## amorphous SiO2 with 4.1 OH per nm², F atom (bonded to Si of the surface) of reacted F2 (split into F (on Si) and FHO (with OH from the slab, with no bond to the surface)), coverage 0.69 per nm²
r2SCAN ΔSCF on r2SCAN+rVV10 geometries results
remark: not checked against measurements; one small patch, and a learned potential made the glass; the surface is metastable, as it has a lower form; other products may be lower
chemical shift ΔE$_{b}$ of the fluorine 1s binding energy relative to fluorine bonded to fluorine in F$_{2}$ vapour: -4.31 eV
initial-state F 1s CLS vs F bonded to F in F$_{2}$(g): -2.90 eV
F 1s final-state shift with respect to F bound to F in gas-phase F$_{2}$: -1.41 eV

## clean NiSi(010) slab (Miller indices referred to the Pnma cell with b shortest), F atom (bonded to Si of the surface) of reacted MoF6 (split into F4Mo (on Ni and Si) and 2 × F (on Si)), surface coverage 0.89 nm⁻²
PBEsol ΔSCF on r2SCAN+rVV10 geometries results
remark: not checked against measurements; the thin slab distorts; the surface is metastable, as it has a lower form; other products may be lower
ΔE$_{B}$(F 1s) relative to Mo-bonded F in MoF$_{6}$ gas with the surface's pre-adsorption work function added: -3.33 eV

## clean Ru(0001) surface, F atom (in F5W; bonded to W) of the adsorbed product of the step WF6 → WF5* + F*, surface coverage 0.99 nm⁻²
RPBE ΔSCF on r2SCAN+rVV10 geometries results
remark: not checked against measurements; the product may have lower forms
ΔE$_{B}$(F 1s) relative to W-bonded F in WF$_{6}$ gas with the surface's pre-adsorption work function added: -3.90 eV

## bare W(110), F atom (bonded to Si, and to W of the surface; F-Si 1.84 Å, F-surface W 2.12 Å; one of 2 alike) of intact adsorbed SiF4, coverage 0.88 per nm²
RPBE ΔSCF on r2SCAN+rVV10 geometries results
remark: not checked against measurements; partly dissociated, with a bond stretched by over 18%; at best metastable, as a reacted form is lower
ΔE$_{B}$(F 1s) relative to Si-bonded F in SiF$_{4}$ gas with the surface's pre-adsorption work function added: -4.93 eV

## Ir(111) slab with a p(2×2) array of O adatoms in threefold fcc positions (¼ monolayer), F atom (bonded to Ir of the surface; one of 2 alike) of reacted SF4 (split into F2OS (with O from the slab, on Ir) and 2 × F (on Ir)), surface coverage 0.98 nm⁻²
PBEsol ΔSCF on r2SCAN+rVV10 geometries results
remark: not checked against measurements; other products may be lower
F 1s binding energy plus the adsorbate-free surface's work function, minus the mean 1s binding energy of the inequivalent F atoms bonded to S in gaseous SF$_{4}$: -6.10 eV

## clean (0001)-oriented α-Al$_{2}$O$_{3}$ surface, F atom (bonded to Mo; F-Mo 1.85 Å) of intact adsorbed MoF6, surface coverage 0.73 nm⁻²
HSE06 ΔSCF on r2SCAN+rVV10 geometries results
remark: not checked against measurements; partly dissociated, with a bond stretched by over 18%; at best metastable, as a reacted form is lower; a bond of the surface opens; less sure, as electrons probably drifted into a level that the hole pulls down; a charge-transfer final state, so the main line may lie higher
F 1s binding energy shift relative to F bonded to Mo in gas-phase MoF$_{6}$: -3.21 eV

## fluorinated monoclinic HfO2(-111), with 18.3 F per nm², F atom (bonded to Hf of the surface) of reacted F2 (split into 2 × F (on Hf)), coverage 0.76 per nm²
r2SCAN ΔSCF on r2SCAN+rVV10 geometries results
remark: not checked against measurements; the surface is metastable, as it has a lower form; other products may be lower
chemical shift ΔE$_{b}$ of the fluorine 1s binding energy relative to fluorine bonded to fluorine in F$_{2}$ vapour: -4.32 eV
initial-state F 1s CLS vs F bonded to F in F$_{2}$(g): -1.63 eV
F 1s final-state shift with respect to F bound to F in gas-phase F$_{2}$: -2.69 eV

## (0001) face of beta-Si$_{3}$N$_{4}$ bearing 6.0 NH$_{2}$ and 6.0 NH species per square nanometre, F atom (bonded to Si of the surface; accepting an H bond from N) of reacted F2 (split into FH2N (with NH2 from the slab, with no bond to the surface) and F (on Si)), surface coverage 0.67 nm⁻²
HSE06 ΔSCF on r2SCAN+rVV10 geometries results
remark: not checked against measurements; other products may be lower
chemical shift ΔE$_{b}$ of the fluorine 1s binding energy relative to fluorine bonded to fluorine in F$_{2}$ vapour: -6.91 eV

## H-capped Si(111) with H bonded 1:1 to the top-layer Si atoms, F atom (bonded to Si of the surface) of reacted NF3 (split into F2N (on Si) and F (on Si)), surface coverage 0.87 nm⁻²
HSE06 ΔSCF on r2SCAN+rVV10 geometries results
remark: not checked against measurements; other products may be lower
F 1s binding energy shift relative to F bonded to N in gas-phase NF$_{3}$: -4.53 eV

## clean C54-TiSi$_{2}$(001) slab, F atom (bonded to Ti of the surface; one of 2 alike) of reacted XeF2 (split into Xe (on Ti) and 2 × F (on Ti)), surface coverage 0.64 nm⁻²
r2SCAN ΔSCF on r2SCAN+rVV10 geometries results
remark: not checked against measurements; the thin slab distorts; the surface is metastable, as it has a lower form; other products may be lower
ΔE$_{B}$(F 1s) relative to Xe-bonded F in XeF$_{2}$ gas with the surface's pre-adsorption work function added: -3.82 eV
F 1s CLS in the initial-state approximation, relative to F bonded to Xe in gas-phase XeF$_{2}$, after addition of the adsorbate-free slab's work function: -1.27 eV
electronic relaxation part of the work-function-corrected fluorine 1s XPS shift vs. F attached to Xe in XeF$_{2}$ vapour (Φ of the adsorbate-free surface added): -2.55 eV

## Si2N2O (Cmc21), F on O's site next to F on O's site, charge 0, atom: F with 1 Si at 1.75 Å, part of the defect
PBEsol ΔSCF on r2SCAN geometries results
remark: such values missed their lab check, which had only other elements
F 1s binding energy minus that of fluorine substituting for oxygen in charge state +1: -4.86 eV

## gallium mononitride, F$_{N}$–P$_{N}$ pair, charge 0, atom: F with 3 Ga at 1.91 to 2.46 Å, part of the defect
HSE06 ΔSCF on r2SCAN geometries results
remark: such values missed their lab check, which had only other elements
F 1s binding energy minus that of fluorine substituting for nitrogen in charge state +2: -1.85 eV